Calculated properties

orthorhombic intermetallic La5IrGa2 [Pbam, #55], (100) surface plane, t_film = 19.8 Å / r²SCAN / D(E) averaged from about 0.2 eV below to about 0.2 eV above EF 0.970 states/eV per atom
orthorhombic Ge1 Si10 Sn1 [Pmm2, #25], silicon-site phosphorus (site 8 of 10), 1 of 20 replaced / TPSSh / theoretical largest Eg near the Fermi energy 0.461 eV / theoretical energy separation between the highest filled and lowest empty states 0.000 eV
tetragonal intermetallic Sr2Ir3AgSn4 [P-4m2, #115], neutral iridium antisite on the tin site (site 2 of 3), relative to the pure elements, supercell of 30 atoms / rev-vdW-DF2 (remark: doubtful: it includes the strain energy of another functional's geometry) / formation enthalpy 1.14 eV
hexagonal Cr2MoVN4 (chromium molybdenum vanadium nitride) [P-6m2, #187], (11-20) surface plane, t_film = 6.9 Å / PBEsol (remark: doubtful) / vacuum work function 4.12 eV